First-principles data

diamond cubic Si (space group Fd-3m), Mo on Si's site, charge -1, spin 1/2, about D2d symmetry, nucleus: Si with 4 Si at 2.35 to 2.36 Å, 7.71 Å from the atom with the most spin, mean of 4 alike by HSE06 (remark: the isotropic part lacks core polarization) → A$_{iso}$(²⁹Si) -1.59 MHz, ²⁹Si dipolar hyperfine coupling T (A∥ = a$_{iso}$ + 2T) -0.10 MHz
alpha-quartz SiO2 (space group P3221), Ga on Si's site, charge 0, spin 1/2, about C1 symmetry, nucleus: Si with 4 O at 1.59 to 1.69 Å, 1.69 Å from the atom with the most spin by r2SCAN on HSE06 geometries (remark: HSE06, which gave the structure, may spread the hole too far; the isotropic part lacks core polarization) → A$_{iso}$(²⁹Si) 31.5 MHz, ²⁹Si dipolar hyperfine coupling T (A∥ = a$_{iso}$ + 2T) -0.63 MHz
4H-SiC (space group #186), C vacancy paired with a P substitutional on C (V$_{\mathrm{C}}$–P$_{\mathrm{C}}$), 4H polytype, charge +2, spin 1/2, on the quasi-cubic site of C and the quasi-cubic site of C, about C1 symmetry, nucleus: Si with 3 C at 1.83 to 1.87 Å, with the most spin by PBEsol on HSE06 geometries (remark: the isotropic part lacks core polarization) → A$_{iso}$(²⁹Si) -98.0 MHz, ²⁹Si dipolar hyperfine coupling T (A∥ = a$_{iso}$ + 2T) -20.4 MHz
β-Si$_3$N$_4$ (space group #176), Mg substitutional on Si (Mg$_{\mathrm{Si}}$), charge -1, spin 1/2, about Cs symmetry, nucleus: Si with 4 N at 1.64 to 1.77 Å, 3.52 Å from the atom with the most spin, mean of 2 alike by PBEsol on HSE06 geometries (remark: the isotropic part lacks core polarization) → A$_{iso}$(²⁹Si) 3.58 MHz, ²⁹Si dipolar hyperfine coupling T (A∥ = a$_{iso}$ + 2T) -0.33 MHz
Si$_2$N$_2$O (space group #36), O vacancy (V$_{\mathrm{O}}$), charge +1, spin 1/2, about Cs symmetry, nucleus: Si with 1 O at 1.62 Å and 3 N at 1.71 to 1.75 Å, 3.0 Å from the atom with the most spin, mean of 2 alike by r2SCAN on HSE06 geometries (remark: this charge is never the stable one; the isotropic part lacks core polarization) → A$_{iso}$(²⁹Si) -8.34 MHz, ²⁹Si dipolar hyperfine coupling T (A∥ = a$_{iso}$ + 2T) -0.97 MHz